* BaMg₂Pt₃ in P6/mmm: r2SCAN field gradient Vzz (Pt) -25.1 ×10²¹ V/m², field gradient's asymmetry (Pt) 0.48
* monoclinic hafnia in P2₁/c, Ba_Hf-C_O complex: PBE0 (remark: the host may rearrange around Ba_Hf–C_O(+4); Ba_Hf–C_O(+4) may not be converged) transition level above valence band (+4/+2) 2.75 eV
* TiNi₄Ir in C2/m: r2SCAN + spin-orbit coupling orbital moments (spins along [1 0 −0.18], Ti) -0.005 μB, orbital moments (spins along [1 0 −0.18], Ir) 0.014 μB, orbital moments (spins along b, Ir) 0.023 μB
* HfFeNi₄ in F4̄3m: r2SCAN elastic constant (C44) 67.3 GPa
* LaIrC in P4₂/mmc: r2SCAN quadrupole coupling size (Ir) 1611 MHz, highest NQR line (Ir) 806 MHz
* In₀.₃₇₅Al₀.₄₃₇₅Ga₀.₁₈₇₅N/InAlN (In content 18.75%) heterojunction, pseudomorphic on In₀.₁₈₇₅Ga₀.₈₁₂₅N(0001): HSE06 + spin-orbit coupling (remark: this method failed a lab check: barrier for holes) hole barrier from the first layer into the second 0.208 eV
* Rb₆RhF₁₂ in P1̄: r2SCAN shifted to the HSE06 gap refractive index at 589 nm (at 41° from c) 1.51, refractive index at 589 nm (at 38° from b) 1.61, refractive index at 589 nm (at 36° from a) 1.65
* MgMoPt2 in P4/mmm: r2SCAN field gradient's asymmetry (Pt) 0.00
* MgTi₂Co₂Ir₂Al in P4̄m2: r2SCAN field gradient Vzz (Ir) 4.65 ×10²¹ V/m², field gradient's asymmetry (Ir) 0.76
* V₂MnNi₉ in P4/mmm: r2SCAN + spin-orbit coupling orbital moments (spins along c, Mn) 0.015 μB, orbital moments (spins along a, Mn) 0.014 μB
* Bi₈Te₉ in R3̄m: r2SCAN + spin-orbit coupling (remark: The undoped crystal's own electrons and holes change the coefficient by 10 μV/K or more up to 10²⁰ per cm³ at 300 K, up to 10²⁰ at 600 K and up to 10²⁰ at 900 K, and the second set's often at heavier doping and lower temperature too. Those values, of which some even have their sign reversed, hang on the overlap, and on giving electrons and holes the same relaxation time. r2SCAN can close a real gap. HSE06 gives these bands no gap) undoped conductivity over relaxation time (c, 300 K) 0.81 ×10¹⁸ per Ω m s, undoped conductivity over relaxation time (c, 600 K) 0.92 ×10¹⁸ per Ω m s, undoped conductivity over relaxation time (c, 900 K) 1.5 ×10¹⁸ per Ω m s
* BaBe(PO₄)F in Cc: r2SCAN rms displacement along one axis at 0 K (Ba) 0.039 Å, rms displacement along one axis at 0 K (Be) 0.059 Å, rms displacement along one axis at 0 K (P) 0.041 Å, rms displacement along one axis at 0 K (O) 0.058 Å, rms displacement along one axis at 0 K (F) 0.064 Å